Calculated properties

β-Si₃N₄(0001) slab terminated by 6.0 NH₂ and 6.0 NH per square nanometer of surface, N atom (in C6H18N3Zr; bonded to 2 C and Zr; accepting an H bond from N; one of 3 alike) of the adsorbed product of the step N-H* + Zr(NMe2)4 → N-Zr(NMe2)3* + HNMe2, θ = 0.67 nm⁻² / r²SCAN ΔSCF on r²SCAN+rVV10 geometries (remark: its lab check passed, but had no case like this; the product may have lower forms) / nitrogen 1s ionisation energy referred to the adsorbate-free surface's vacuum level after calibration against a single measured line: 401.21 eV / N 1s chemical shift referenced to the substrate's own N 1s line: 0.79 eV / N 1s XPS shift due to initial-state effects, measured from the substrate's own peak: 0.53 eV / final-state term of ΔEB(N 1s) relative to the substrate peak: 0.26 eV